HSE06 hybrid DFT predicts that CdPuO₂(TeO₃)₂ [C2/m, no. 12] has a theoretical min. direct gap of 2.96 eV. HSE06 hybrid DFT gives C₁₀H₁₄Cl₂CoN₂O₂ [P-1, no. 2] a theoretical min. direct gap of 4.34 eV. HSE06 hybrid DFT gives At₂Br [C2, no. 5] a theoretical min. direct gap of 1.55 eV, a theoretical band gap in the presence of spin-orbit coupling of 1.05 eV and a theoretical lowest direct bandgap including spin-orbit interaction of 1.13 eV. HSE06 hybrid DFT predicts that LiGeBr3 [R3c] has a theoretical min. direct gap of 3.55 eV and a theoretical band gap in the presence of spin-orbit coupling of 3.45 eV. HSE06 hybrid DFT gives Pt3V2Se8 [Pbam] a theoretical min. direct gap of 0.85 eV, a theoretical band gap in the presence of spin-orbit coupling of 0.81 eV and a theoretical lowest direct bandgap including spin-orbit interaction of 0.84 eV. HSE06 hybrid DFT gives Er(ClO4)3·H2O [P-1] (remark: 4f levels left out) a theoretical min. direct gap of 7.68 eV. HSE06 hybrid DFT predicts that A-site ordered spinel LiGaCr₄O₈ has a theoretical min. direct gap of 4.41 eV. r2SCAN meta-GGA predicts that SnO₂ [Pnma, no. 62] has a theoretical min. direct gap of 2.17 eV and a theoretical band gap in the presence of spin-orbit coupling of 2.17 eV. Experiment gives SnO2 (P42/mnm) a band gap of 3.7 eV (n-type) and a band gap of 3.47 eV (298 K). HSE06 hybrid DFT gives NaHgCrCl₆ [P-31c, no. 163] a theoretical min. direct gap of 3.87 eV and a theoretical band gap in the presence of spin-orbit coupling of 3.81 eV. HSE06 hybrid DFT predicts that YPdTeO₆ [P-31c, no. 163] has a theoretical min. direct gap of 2.24 eV. r2SCAN meta-GGA predicts that La₃RhO₇ [Cmcm, no. 63] has a theoretical min. direct gap of 0.21 eV. HSE06 hybrid DFT gives NaH₄I [Immm, no. 71] a theoretical min. direct gap of 5.77 eV, a theoretical band gap in the presence of spin-orbit coupling of 5.41 eV and a theoretical lowest direct bandgap including spin-orbit interaction of 5.50 eV. HSE06 hybrid DFT gives Ca2CrO4 [Pna21] a theoretical min. direct gap of 3.64 eV. r²SCAN+rVV10 predicts that Ba₆P₂NF₃ [C2/m, no. 12] has a theoretical min. direct gap of 1.21 eV. HSE06 hybrid DFT predicts that Sr2SiSe4 [Pnma] has a theoretical min. direct gap of 3.44 eV and a theoretical band gap in the presence of spin-orbit coupling of 3.41 eV. HSE06 hybrid DFT predicts that Sr₂InIO₆ [C2/m, no. 12] has a theoretical min. direct gap of 2.75 eV, a theoretical band gap in the presence of spin-orbit coupling of 1.86 eV and a theoretical lowest direct bandgap including spin-orbit interaction of 2.68 eV. HSE06 hybrid DFT gives CoCd₄Po₅ [I-4, no. 82] a theoretical min. direct gap of 0.73 eV. HSE06 hybrid DFT predicts that MnZr₆Cl₁₅ [Im-3m, no. 229] has a theoretical min. direct gap of 0.82 eV. HSE06 hybrid DFT gives LaCoTcO₆ [P312, no. 149] a theoretical min. direct gap of 1.82 eV. r²SCAN+U+rVV10 predicts that RbMnVI₆ [C2, no. 5] has a theoretical min. direct gap of 0.83 eV and a theoretical band gap in the presence of spin-orbit coupling of 0.57 eV. HSE06 hybrid DFT gives TlCa₂BiCl₈ [P2/m, no. 10] a theoretical min. direct gap of 3.51 eV, a theoretical band gap in the presence of spin-orbit coupling of 2.57 eV and a theoretical lowest direct bandgap including spin-orbit interaction of 2.63 eV. HSE06 hybrid DFT predicts that Cs2KCrBr6 [Fm-3m] has a theoretical min. direct gap of 3.22 eV. HSE06 hybrid DFT predicts that CaAgBiTe₃ [P2₁/m, no. 11] has a theoretical min. direct gap of 1.56 eV, a theoretical band gap in the presence of spin-orbit coupling of 0.53 eV and a theoretical lowest direct bandgap including spin-orbit interaction of 0.63 eV. HSE06 hybrid DFT gives Cs₅OCl₂F [Cmc2₁, no. 36] a theoretical min. direct gap of 2.97 eV and a theoretical band gap in the presence of spin-orbit coupling of 2.84 eV.